Calculated properties

When the (110) double perovskite Ba2NiO6Os surface (outermost layer 2 O, subsurface Ba2NiOsO2) is calculated with r²SCAN, the local moment on the nickel atoms nearest the surface is 1.54 μB and the local moment on the osmium atoms nearest the surface is 0.53 μB.
We ran r²SCAN on the (110) B2CoIr5Mg2 surface (No. 127) (outermost layer a half-occupied layer of Co, subsurface MgIr2) and found that its local moment on the cobalt atoms nearest the surface is 2.18 μB.
When the (100) Ca2Mn3O8 surface (No. 12) (outermost layer Ca, subsurface 4 O) is calculated with r2SCAN+U, the local moment on the manganese atoms nearest the surface is 2.61 μB.
We ran r²SCAN on the (110) surface of Ca6NbO8 (Fm-3m) (ending in half a plane of Ca over 2 O) and found that its local moment on the niobium atoms nearest the surface is 0.00 μB.
We ran r²SCAN on the (110) L21 CrRu2Sn surface (outermost layer CrRu2Sn, subsurface CrRu2Sn) and found that its local moment on the chromium atoms nearest the surface is 2.84 μB.
When the (01-12) 3R-AgFeO2 surface (outermost layer O, subsurface AgFe) is calculated with r2SCAN+U, the local moment on the iron atoms nearest the surface is 3.84 μB.
When the (31-1) B2Ba2CuO6 surface (No. 12) (outermost layer O, subsurface B) is calculated with r²SCAN, the local moment on the copper atoms nearest the surface is 0.60 μB.
When the (010) CaO10V4 surface (No. 25) (outermost layer a half-occupied layer of O, subsurface VO) is calculated with r²SCAN, the local moment on the vanadium atoms nearest the surface is 0.17 μB.